DFT results

| formula | symmetry | system | functional | remark | result |
|---|---|---|---|---|---|
| MgPt6Al | P4/mmm, tetragonal | neutral Pt monovacancy (VPt) (next to 4 Al and 8 Pt), supercell of 32 atoms | vdW-DF-cx | - | average DOS within approximately ±0.4 eV of the Fermi level 0.700 states/eV per atom |
| Li2BaSrBi2 | P-3m1 | - | PET-OMat-S (machine-learned potential) | - | modulus of rigidity (Hill average) 18.99 GPa; VRH-averaged elastic modulus E 45.94 GPa; elastic tensor component C11 60.01 GPa; elastic tensor component C12 10.14 GPa; elastic tensor component C13 18.82 GPa; elastic tensor component C33 29.84 GPa |
| Au4Ag3Bi | Pmma | - | r²SCAN+SOC | doubtful | average DOS within approximately ±0.4 eV of the Fermi level 0.278 states/eV per atom |
| Po | R-3m | (10-11) surface, 13.1 Å film | r²SCAN | doubtful | specific surface energy 0.19 J m-2 |